Compound, System, Functional, Remark, Result
"hydroxylated α-cristobalite SiO2(101) (4.9 OH/nm², single silanols)", "etch step (*O)3ZrF + HF(g) → (*O)2ZrF2···*OH (HF adding across the Zr-O back bond; Zr in place of the reacting Si atom), A_cell = 1.63 nm²", r2SCAN+rVV10, "not checked against measurements; a lower adsorbed state, with the proton already passed, may exist", adsorption energy ΔE_ads of the unreacted species (more negative = more strongly bound) -0.92 eV
hydroxyl-covered alpha-Al2O3(0001) with 15.3 OH groups per square nanometer in bridging positions, "etch step *Al + *OH + HCl(g) → *Al-Cl + H2O(g) (HCl turning OH into H2O), 1.37 nm² slab cell", rev-vdW-DF2//r2SCAN+rVV10, not checked against measurements, "adsorption energy E_ads prior to reaction, with negative values for exothermic adsorption -0.45 eV; reaction energy from the separated reactants to the separated products 0.32 eV"